First-principles data

## hexagonal ZrCrN<sub>2</sub> (P-6m2, hexagonal), fixed ZrWN<sub>2</sub> cell
PBEsol results
DOS near E<sub>F</sub> (about ±0.2 eV): 0.553 states/eV per atom
average Fermi velocity: 3.651 10⁵ m/s
spin polarization around the Fermi energy: 26.46 %
max. atomic spin moment m<sub>s</sub>: 2.639 Bohr magnetons

## hexagonal Ni2In (P63/mmc)
PW91 results
remark: doubtful
DOS near E<sub>F</sub> (about ±0.2 eV): 0.661 states/eV per atom

## rhombohedral Mn<sub>3</sub>CoSi<sub>4</sub> (R3, rhombohedral), ε_[0001] = -2%, uniaxial
vdW-DF-cx results
DOS near E<sub>F</sub> (about ±0.2 eV): 0.714 states/eV per atom
spin polarization around the Fermi energy: -5.25 %
max. atomic spin moment m<sub>s</sub>: 0.467 Bohr magnetons

## CuO (P42/mmc), -0.8% biaxial strain in the (001) plane
r²SCAN results
DOS near E<sub>F</sub> (about ±0.2 eV): 0.543 states/eV per atom
average Fermi velocity: 3.055 10⁵ m/s
ΔE vs. the undeformed cell: 1.027 meV per atom
mean in-plane stress (negative in compression): -1.621 GPa

## Cu6SnPb (Pmm2)
optB88-vdW results
DOS near E<sub>F</sub> (about ±0.2 eV): 0.292 states/eV per atom

## cubic Ti<sub>3</sub>AuC (Pm-3m, cubic)
LDA results
DOS near E<sub>F</sub> (about ±0.2 eV): 0.520 states/eV per atom

## Ta4GeAlC2 (P-6m2)
PBE results
DOS near E<sub>F</sub> (about ±0.2 eV): 0.390 states/eV per atom

## cubic ScAgCdAl (F-43m, cubic)
LDA results
DOS near E<sub>F</sub> (about ±0.2 eV): 0.369 states/eV per atom
average Fermi velocity: 6.422 10⁵ m/s